DFT results

- gaseous CF3CHCHC(CF3)O, 10 Pa in 100 Pa of N2: unimolecular rate theory on CCSD(T)//PBE0-D3(BJ) (remark: the same calculation in ωB97M-V missed its lab check on main-group rates; faster routes may be missing) log₁₀ k_uni,tot (s⁻¹), upper bound for one-step decomposition at T = 100 °C -27.2, log₁₀ k_uni,tot (s⁻¹), upper bound for one-step decomposition at T = 200 °C -17.1, log₁₀ k_uni,tot (s⁻¹), upper bound for one-step decomposition at T = 300 °C -10.6, log₁₀ k_uni,tot (s⁻¹), upper bound for one-step decomposition at T = 400 °C -6.0, temperature at which the upper bound on the total single-step unimolecular decomposition rate constant reaches 0.01 s⁻¹ 520 °C
- gaseous BH2OC(CH3)(CHC(CH3)(O)), 10 Pa in 100 Pa of N2: unimolecular rate theory on ωB97M(2)//PBE0-D3(BJ) (remark: the same calculation in ωB97M-V missed its lab check on main-group rates; faster routes may be missing) log₁₀ k_uni,tot (s⁻¹), upper bound for one-step decomposition at T = 100 °C -18.8, log₁₀ k_uni,tot (s⁻¹), upper bound for one-step decomposition at T = 200 °C -11.3, log₁₀ k_uni,tot (s⁻¹), upper bound for one-step decomposition at T = 300 °C -6.4, log₁₀ k_uni,tot (s⁻¹), upper bound for one-step decomposition at T = 400 °C -3.0, temperature at which the upper bound on the total single-step unimolecular decomposition rate constant reaches 0.01 s⁻¹ 435 °C
- gaseous Ir(acac)(cod), 10 Pa in 100 Pa of N2, acac: acetylacetonate, cod: 1,5-cyclooctadiene: unimolecular rate theory on ωB97M-V//PBE0-D3(BJ) (remark: this method missed its lab check on main-group rates; faster routes may be missing) log₁₀ k_uni,tot (s⁻¹), upper bound for one-step decomposition at T = 100 °C -22.8, log₁₀ k_uni,tot (s⁻¹), upper bound for one-step decomposition at T = 200 °C -13.4, log₁₀ k_uni,tot (s⁻¹), upper bound for one-step decomposition at T = 300 °C -7.2, log₁₀ k_uni,tot (s⁻¹), upper bound for one-step decomposition at T = 400 °C -2.9, temperature at which the upper bound on the total single-step unimolecular decomposition rate constant reaches 0.01 s⁻¹ 425 °C
- gaseous SiF3I, 10 Pa in 100 Pa of N2: unimolecular rate theory on r2SCAN-D4//PBE0-D3(BJ) (remark: the same calculation in ωB97M-V missed its lab check on main-group rates) log₁₀ k_uni,tot (s⁻¹), upper bound for one-step decomposition at T = 100 °C -28.4, log₁₀ k_uni,tot (s⁻¹), upper bound for one-step decomposition at T = 200 °C -19.4, log₁₀ k_uni,tot (s⁻¹), upper bound for one-step decomposition at T = 300 °C -13.6, log₁₀ k_uni,tot (s⁻¹), upper bound for one-step decomposition at T = 400 °C -9.7, temperature at which the upper bound on the total single-step unimolecular decomposition rate constant reaches 0.01 s⁻¹ 775 °C
- gaseous AlBrCl2, 10 Pa in 100 Pa of N2: unimolecular rate theory on ωB97M(2)//PBE0-D3(BJ) (remark: the same calculation in ωB97M-V missed its lab check on main-group rates) log₁₀ k_uni,tot (s⁻¹), upper bound for one-step decomposition at T = 100 °C -43.3, log₁₀ k_uni,tot (s⁻¹), upper bound for one-step decomposition at T = 200 °C -31.5, log₁₀ k_uni,tot (s⁻¹), upper bound for one-step decomposition at T = 300 °C -23.8, log₁₀ k_uni,tot (s⁻¹), upper bound for one-step decomposition at T = 400 °C -18.5
- gaseous Al(CH3)3, 10 Pa in 100 Pa of N2: unimolecular rate theory on CCSD(T)//PBE0-D3(BJ) (remark: the same calculation in ωB97M-V missed its lab check on main-group rates) log₁₀ k_uni,tot (s⁻¹), upper bound for one-step decomposition at T = 100 °C -30.5, log₁₀ k_uni,tot (s⁻¹), upper bound for one-step decomposition at T = 200 °C -20.3, log₁₀ k_uni,tot (s⁻¹), upper bound for one-step decomposition at T = 300 °C -13.7, log₁₀ k_uni,tot (s⁻¹), upper bound for one-step decomposition at T = 400 °C -9.0, temperature at which the upper bound on the total single-step unimolecular decomposition rate constant reaches 0.01 s⁻¹ 640 °C
- gaseous CH3CH(CH3)NH2, 10 Pa in 100 Pa of N2: unimolecular rate theory on ωB97M(2)//PBE0-D3(BJ) (remark: the same calculation in ωB97M-V missed its lab check on main-group rates) log₁₀ k_uni,tot (s⁻¹), upper bound for one-step decomposition at T = 100 °C -27.2, log₁₀ k_uni,tot (s⁻¹), upper bound for one-step decomposition at T = 200 °C -18.5, log₁₀ k_uni,tot (s⁻¹), upper bound for one-step decomposition at T = 300 °C -12.4, log₁₀ k_uni,tot (s⁻¹), upper bound for one-step decomposition at T = 400 °C -7.7, temperature at which the upper bound on the total single-step unimolecular decomposition rate constant reaches 0.01 s⁻¹ 580 °C
- gaseous RuO4, 10 Pa in 100 Pa of N2: unimolecular rate theory on CCSD(T)//PBE0-D3(BJ) (remark: the same calculation in ωB97M-V missed its lab check on main-group rates; faster routes may be missing; the fastest channel needs a change of spin, so may be far slower) log₁₀ k_uni,tot (s⁻¹), upper bound for one-step decomposition at T = 100 °C -35.6, log₁₀ k_uni,tot (s⁻¹), upper bound for one-step decomposition at T = 200 °C -25.0, log₁₀ k_uni,tot (s⁻¹), upper bound for one-step decomposition at T = 300 °C -18.3, log₁₀ k_uni,tot (s⁻¹), upper bound for one-step decomposition at T = 400 °C -13.6